{"formula": "hexagonal CuAg", "sg": "P-6m2", "case": "lattice fixed to that of PdAg", "xc": "HSE06", "N(E) within ~0.2 eV of EF [states/eV per atom]": 0.253, "⟨vF⟩ [10⁵ m/s]": 14.17}
{"formula": "trigonal SrLuZn2Ga2", "sg": "P-3m1", "xc": "LDA", "formation enthalpy [eV per atom]": -0.51}
{"formula": "tetragonal Ru2InSn", "sg": "P4/mmm", "xc": "r²SCAN", "remark": "doubtful", "⟨vF⟩ [10⁵ m/s]": 6.292}
{"formula": "monoclinic TiSiO4", "sg": "P2/c", "xc": "LAK", "remark": "doubtful: it includes the strain energy of another functional's geometry", "formation enthalpy [eV per atom]": -3.06}
{"formula": "GeC", "sg": "P42/mnm", "xc": "MS-PBEl", "volume per atom [Å3/atom]": 12.6}
{"formula": "cubic TaNi2Al", "sg": "Fm-3m", "case": "+1% (001) biaxial strain, out-of-plane dimension fixed", "xc": "EAM (force field)", "remark": "without LO-TO splitting", "highest optical phonon frequency at Γ [cm-1]": 264}
{"formula": "GaSb", "xc": "AFQMC", "cohesive energy [eV per atom]": 3.118, "experiment": "cohesive energy 139 kcal/mol (four-coordinate structure)"}
{"formula": "orthorhombic GeO2", "sg": "Ama2", "xc": "r²SCAN", "theoretical minimum direct band gap [eV]": 4.581, "experiment": "GeO2 (rutile, P42/mnm): band gap 4.68 eV"}
{"formula": "monoclinic Ge4S2SeTe", "sg": "Cm", "case": "under 1.5 GPa", "xc": "B3LYP", "theoretical minimum direct band gap [eV]": 0.887}
{"formula": "Ni3Al", "sg": "Fm-3m", "xc": "AM05", "N(E) within ~0.2 eV of EF [states/eV per atom]": 0.724, "⟨vF⟩ [10⁵ m/s]": 2.968}
{"formula": "orthorhombic Zr2Nb2CoIrSi4", "sg": "C222", "xc": "LDA", "N(E) within ~0.2 eV of EF [states/eV per atom]": 0.967, "degree of spin polarisation around EF [%]": -7.04, "maximum site-projected spin moment [μB]": 0.731}
{"formula": "NbPtCu", "sg": "P-6m2", "xc": "r²SCAN", "phonon-limited in-plane resistivity ρab at room temperature [μΩ·cm]": 25.06, "c-axis electron-phonon resistivity at room temperature [μΩ·cm]": 23.78, "λe-ph": 0.784, "electron mean free path λ (300 K) [nm]": 3.732}